Relaxed structures from a DFT study of these cases:
- an O vacancy with added 2 F near the interface of SiO2 on the polar faces of 4H-SiC
- an O vacancy near the interface of SiO2 on the polar faces of 4H-SiC

They can include metastable forms and reference structures, such as a clean host or a free molecule. Learned potentials proposed many of the starting structures, and made any amorphous part.

A periodic cell (C91F2H8O62Si120, charge -2), relaxed in HSE06:
283
Lattice="11.0972 0 0 -0.4268 11.089 0 -0.8096 0.6209 25.9901" pbc="T T T"
Si 0.641 3.715 0.484
C 4.054 4.656 0.544
C 4.942 1.642 0.669
C 1.935 2.365 0.691
C 9.96 3.077 0.679
C 6.141 6.883 0.742
C 3.161 7.65 0.682
C 8.26 9.06 0.745
C 10.843 0.15 0.78
C 7.941 1.056 0.792
C 7.018 3.91 0.825
C 1.046 5.417 0.761
C 9.161 6.065 0.768
C 0.17 8.322 0.822
C 5.297 9.832 0.816
C 2.302 10.585 0.781
Si 2.697 5.862 1.214
Si 3.617 2.921 1.257
Si 5.721 5.145 1.33
Si 7.02 10.35 1.321
Si 1.449 0.715 1.4
Si 6.588 2.196 1.4
Si 8.751 4.33 1.39
Si -0.178 6.544 1.357
Si 7.855 7.331 1.363
Si 4.858 8.103 1.369
Si 1.878 8.839 1.368
Si 9.983 9.529 1.397
Si 4.021 11.061 1.38
Si 9.648 1.431 1.488
C 3.618 2.917 3.18
C 5.726 5.132 3.23
C 2.779 5.87 3.181
C 7.872 7.336 3.248
C 7.026 10.331 3.228
C 1.461 0.691 3.279
C 9.6 1.42 3.332
C 6.583 2.172 3.28
C 8.738 4.37 3.268
C -0.247 6.596 3.268
C 4.876 8.093 3.252
C 1.895 8.825 3.256
C 9.993 9.548 3.278
C 4.026 11.053 3.263
C 0.619 3.624 3.355
Si 2.292 4.14 3.801
Si 1.48 7.071 3.838
Si 6.59 8.586 3.848
Si 6.16 0.448 3.878
Si 3.171 1.205 3.861
Si 0.217 1.967 3.909
Si 8.303 2.656 3.893
Si 5.295 3.409 3.86
Si 10.481 4.839 3.858
Si 7.446 5.603 3.855
Si 4.442 6.358 3.854
Si 9.589 7.813 3.881
Si 3.596 9.322 3.876
Si 0.614 10.052 3.885
Si 8.728 10.785 3.898
C 6.163 0.43 5.773
C 3.179 1.188 5.774
C 0.192 1.891 5.814
C 8.297 2.647 5.784
C 5.311 3.396 5.766
C 2.36 4.142 5.754
C 10.428 4.877 5.779
C 7.441 5.609 5.757
C 4.46 6.363 5.761
C 1.486 7.084 5.754
C 9.579 7.827 5.778
C 6.588 8.58 5.753
C 3.603 9.318 5.777
C 0.618 10.042 5.787
C 8.719 10.773 5.788
Si 0.637 3.642 6.337
Si 1.471 0.682 6.402
Si 9.583 1.409 6.385
Si 6.586 2.154 6.377
Si 3.606 2.913 6.389
Si 8.734 4.38 6.368
Si 5.73 5.127 6.365
Si 2.76 5.852 6.377
Si -0.224 6.588 6.362
Si 7.866 7.34 6.358
Si 4.884 8.082 6.377
Si 1.9 8.804 6.383
Si 10.006 9.546 6.392
Si 7.014 10.292 6.394
Si 4.028 11.042 6.392
C 7.861 7.342 8.244
C 1.48 0.678 8.304
C 9.572 1.401 8.268
C 6.58 2.135 8.269
C 3.614 2.893 8.299
C 0.643 3.638 8.251
C 8.728 4.366 8.261
C 5.727 5.121 8.256
C 2.758 5.855 8.29
C -0.213 6.595 8.253
C 4.886 8.077 8.279
C 1.905 8.807 8.287
C 10.01 9.547 8.288
C 7.013 10.291 8.296
C 4.032 11.031 8.298
Si 10.044 3.116 8.84
Si 6.992 3.866 8.835
Si 9.163 6.123 8.819
Si 7.874 0.928 8.914
Si 4.88 1.662 8.938
Si 1.905 2.413 8.916
Si 4.03 4.618 8.913
Si 1.05 5.352 8.899
Si 6.163 6.841 8.886
Si 3.186 7.575 8.914
Si 0.197 8.31 8.896
Si 8.296 9.055 8.898
Si 5.307 9.795 8.921
Si 2.329 10.532 8.914
Si -0.665 11.277 8.904
C 10.053 3.097 10.711
C 6.982 3.851 10.691
C 9.161 6.125 10.674
C 7.878 0.927 10.832
C 1.906 2.414 10.834
C 4.037 4.613 10.828
C 1.051 5.346 10.82
C 6.164 6.835 10.789
C 3.192 7.574 10.826
C 0.193 8.301 10.794
C 8.295 9.05 10.799
C 5.309 9.79 10.832
C 2.327 10.528 10.81
C -0.669 11.279 10.804
C 4.88 1.654 10.875
Si 8.733 4.357 11.085
Si 1.471 0.68 11.405
Si 9.588 1.43 11.449
Si 6.605 2.167 11.447
Si 5.77 5.096 11.382
Si 2.763 5.847 11.445
Si -0.257 6.564 11.387
Si 7.882 7.302 11.38
Si 1.896 8.803 11.415
Si 10.013 9.546 11.39
Si 7.021 10.283 11.435
Si 3.599 2.903 11.495
Si 0.603 3.624 11.45
Si 4.9 8.065 11.458
Si 4.02 11.002 11.478
C 8.74 4.336 12.811
C 1.475 0.676 13.269
C 5.818 5.079 13.266
C -0.285 6.529 13.291
C 7.901 7.267 13.278
C 1.878 8.795 13.294
C 10.015 9.556 13.263
C 7.021 10.277 13.327
C 9.583 1.45 13.437
C 6.621 2.175 13.384
C 0.563 3.623 13.412
C 2.785 5.858 13.355
C 4.919 8.055 13.406
C 4.017 10.979 13.405
C 3.581 2.917 13.465
Si 10.194 4.791 13.838
Si 7.639 5.434 13.784
Si 9.597 7.81 13.834
Si 8.356 2.88 13.87
Si 4.556 6.296 13.913
Si 1.42 7.069 13.887
Si 0.616 10.042 13.88
Si 8.729 10.77 13.929
Si 6.169 0.424 13.957
Si 3.158 1.143 13.968
Si 0.226 1.869 13.995
Si 5.348 3.412 13.953
Si 2.248 4.194 14.03
Si 6.665 8.522 13.953
Si 3.556 9.214 14.03
C 8.72 4.407 15.128
H 1.257 7.138 15.334
O 4.8 6.16 15.543
O 9.543 7.931 15.466
O 0.664 10.199 15.528
O 6.064 0.415 15.575
O 2.945 1.011 15.602
O 5.512 3.623 15.585
O 2.002 4.477 15.648
O 6.994 8.547 15.586
O 8.735 10.496 15.561
O 0.43 1.644 15.66
O 3.328 8.943 15.654
Si 8.49 8.984 16.119
Si 1.522 0.521 16.229
H 8.702 4.447 16.213
Si 5.193 4.912 16.505
Si 6.225 0.708 17.136
H 10.398 1.732 17.059
Si 2.41 5.133 17.075
O 2.446 6.746 17.067
Si 3.079 8.239 17.106
O 7.446 1.742 17.315
O 3.889 4.577 17.394
O 6.282 5.266 17.636
O 4.887 1.402 17.738
O 8.757 8.902 17.685
O 4.534 8.168 17.79
O 6.087 10.366 17.847
O 1.198 11.443 17.833
O 10.013 1.481 17.908
O 2.083 9.07 18.072
O 1.516 4.588 18.3
Si 8.614 2.095 18.374
O 8.728 3.716 18.497
Si 5.587 9.04 18.635
O 8.948 6.421 18.678
Si 8.395 7.929 18.92
O 6.783 8.029 19.026
Si 1.474 10.279 18.963
Si 4.56 2.181 19.125
O 3.008 2.595 19.228
Si 5.891 4.999 19.229
O 5.505 3.442 19.363
Si 8.709 5.015 19.468
Si 1.904 3.7 19.616
H 4.84 5.887 19.715
O 0.099 9.937 19.73
O 8.193 1.369 19.753
O 4.877 9.542 19.977
O 0.545 2.963 20.084
O 7.234 5.174 20.105
O 9.063 8.511 20.246
O 2.529 10.635 20.159
O 4.958 1.144 20.284
O 9.799 4.786 20.624
Si 4.074 10.742 20.68
O 2.457 4.646 20.832
Si 10.094 9.582 20.869
Si -0.474 3.519 21.229
Si 8.69 1.087 21.265
O 9.236 10.879 21.314
O 9.595 2.371 21.659
O 1.008 6.612 21.792
O -0.319 8.867 22.145
O 7.352 0.903 22.166
Si 1.67 5.18 22.17
O 4.548 10.648 22.219
O 0.487 4.083 22.39
F 7.578 6.402 22.836
Si 0.152 7.489 22.86
Si 5.63 11.543 23.064
O 10.012 6.58 23.346
O 2.542 5.438 23.497
O 5.201 1.611 23.745
Si 8.637 5.952 23.913
O 8.378 4.339 23.966
O 1.138 7.817 24.09
O 9.504 1.965 24.276
O 4.14 3.715 24.281
O 5.035 6.035 24.346
O 3.887 8.219 24.317
O 6.593 8.336 24.34
O 2.243 10.074 24.335
O 6.178 10.738 24.33
O -0.032 11.385 24.341
O 2.682 1.541 24.365
O 8.714 10.348 24.385
Si 3.663 5.18 24.659
Si 4.109 2.207 24.771
F -0.177 4.248 24.822
Si 2.381 8.543 24.83
Si 5.266 7.551 24.876
Si 7.289 9.722 24.895
Si 1.467 11.339 24.932
Si 9.582 11.659 24.914
Si 8.589 3.105 25.006
O 8.332 6.649 25.32
O 7.256 2.146 25.39
H 1.294 2.757 25.622
H 6.213 4.501 25.722
H -0.646 8.915 25.717
H 4.46 10.455 25.714
